First-principles data

With r²SCAN, we obtain for CdAuCsSe2 (Cmme, #67) a mean atomic volume of 31.4 Å³/atom.